[GGA-PBEsol] W₃CrB₄ (Imm2): density of states within about 0.2 eV of the Fermi level = 0.436 states/eV per atom, shear modulus (Hill average) = 215.4 GPa, Young's modulus (Hill average) = 536.0 GPa, Poisson's ratio (Hill average) = 0.244, longitudinal speed of sound in a polycrystal = 6.809 km/s, transverse speed of sound in a polycrystal = 3.961 km/s
[GGA-PBEsol] MgCu₂ (101̄0) (P6₃/mmc), film thickness 4.3 Å: surface energy = 1.33 J/m2
[GGA-PBEsol] BaZn₂Al (R3m), point defect Al_Zn⁰ (site 1 of 2), simulation box of 32 atoms: density of states within about 0.4 eV of the Fermi level = 0.643 states/eV per atom
[LAK] HfWSi (Pnma), point defect Nb_Hf, 1-in-8 replacement (remark: doubtful: it includes the strain energy of another functional's geometry): substitution energy = 0.60 eV
[mBEEF] NiCuAl3 (R3m), (11-20) surface, 5.5 Å film: work function = 4.50 eV
[PET-OMat-S (machine-learned potential)] Sc₃RhCo₂Ge₃ (010) (Amm2), film thickness 11.0 Å: surface energy = 1.77 J/m2
[HISS] Ir₂Rh (101̄0) (P3̄m1), film thickness 9.3 Å: density of states within about 0.2 eV of the Fermi level = 0.838 states/eV per atom
[HSE] Sc₂MnFeCGe₂ (Cm): calculated band gap = 0.00 eV
[HSE] TiNb₂Ru₄Al (R3̄m), point defect Pb_Al, 1-in-4 replacement: substitution energy = 3.46 eV
[TM] Ta₂WVS₈ (P6̄m2), point defect Bi_Ta, 1-in-6 replacement (remark: doubtful: the cells may be in different spin or electronic states, so their differences needn't come from the stated change): spin polarisation near the Fermi level = -9.33 %, net spin moment of the cell = 1.839 μB
[r²SCAN] YCuMoWO₈ (P1): volume = 12.8 Å³/atom
[r²SCAN+rVV10] PtS₂ (Pbca), sheet, 4-layer: mean distance to the nearest neighbour = 2.182 Å, height between the outermost atoms = 13.31 Å, mean spacing of the layers = 4.007 Å
[HSE] La₂NiSb (Pnma) (remark: doubtful: it includes the strain energy of another functional's geometry): energy of formation = -0.93 eV/atom
[r²SCAN] NaSr4B3N6 (Im-3m): shear modulus (Hill average) = 44.00 GPa, Young's modulus (Hill average) = 111.3 GPa, elastic constant C11 = 159.5 GPa, elastic constant C12 = 38.78 GPa, elastic constant C44 = 35.53 GPa, Poisson's ratio (Hill average) = 0.265
[PET-MAD-S 1.6 (machine-learned potential)] Ti₆Si₃N₂ (C2/m): shear modulus (Hill average) = 68.83 GPa, Young's modulus (Hill average) = 177.9 GPa, highest zone-centre vibration of the computed cell = 618.8 cm⁻¹, Poisson's ratio (Hill average) = 0.292, longitudinal speed of sound in a polycrystal = 7.325 km/s, transverse speed of sound in a polycrystal = 3.967 km/s
[OFR2] ordered Zr₀.₈Ti₀.₂C (R3̄m), point defect Ti_Zr⁰ (site 1 of 2), 30 atoms per supercell, pure elements as reference (remark: doubtful: it includes the strain energy of another functional's geometry): defect formation energy = 0.51 eV